Within G0W0+BSE, Mg2O3Zn (P-6m2) (+1% (0001) biaxial strain) is found to have a n at 589 nm including e–h interaction of 1.846.